First-principles data

compound & space group & case & method & result \\
\hline
Be2CuScTe4 & I-42m, No. 121 & on the lattice of Be2CuGaTe4 & HSE06 & average nearest-neighbour interatomic distance 2.483 Å; mean Sc-site bond distance (CN = 4) 2.728 Å \\
alpha-cristobalite SiO2 & P41212 & +3% shear strain between [001] and [110] & HSE06 & average nearest-neighbour interatomic distance 1.607 Å; shortest Si–X distance (X in the first shell) 1.605 Å; distance from Si to its farthest first-shell neighbor 1.614 Å \\
FePdSe4 & C2/m, No. 12 & spins up-up-down & rev-vdW-DF2 & average nearest-neighbour interatomic distance 2.418 Å \\
PbPtO3 & Cmcm & on the lattice of BaPtO3 & r2SCAN & average nearest-neighbour interatomic distance 2.137 Å; mean Pb-site bond distance (CN = 8) 2.680 Å \\
nitrogen & P-1, No. 2 & +1.5% uniaxial strain along [010], other dimensions held & rev-vdW-DF2 & average nearest-neighbour interatomic distance 1.111 Å; shortest N–X distance (X in the first shell) 1.111 Å; distance from N to its farthest first-shell neighbor 1.111 Å \\
In2Ir & Fddd, No. 70 & +3% biaxial strain in the (001) plane, other dimensions held & r2SCAN & average nearest-neighbour interatomic distance 2.783 Å; shortest In–X distance (X in the first shell) 2.742 Å; distance from In to its farthest first-shell neighbor 3.189 Å \\
beta-silver gallium oxide & - & +5.4% shear strain between [001] and [010] & HSE06 & average nearest-neighbour interatomic distance 1.968 Å; shortest O–X distance (X in the first shell) 1.833 Å; distance from O to its farthest first-shell neighbor 1.852 Å \\
famatinite-type AsCu3Se4 & - & +3.6% shear strain between [100] and [001] & r2SCAN & average nearest-neighbour interatomic distance 2.387 Å; shortest Cu–X distance (X in the first shell) 2.374 Å; distance from Cu to its farthest first-shell neighbor 2.413 Å \\